{"compound": "Hf5S6Se4", "space_group": "P3m1, trigonal", "system": "+1% biaxial strain in the (0001) plane", "method": "PBE", "theoretical smallest direct gap [eV]": 0.971}
{"compound": "Si3Ge3N8", "space_group": "Pm, monoclinic", "system": "-1.2% biaxial strain in the (001) plane", "method": "PBE0@PBE", "theoretical smallest direct gap [eV]": 5.484}
{"compound": "Sn6MgZnO8", "system": "2D sheet", "method": "WC", "hole mass (harmonic mean over directions) [m_e]": 5.697}
{"compound": "Hf2CrN3", "space_group": "P-3m1, trigonal", "method": "PBE", "remark": "not the ground state", "magnetic moment [μB/atom]": 0.32}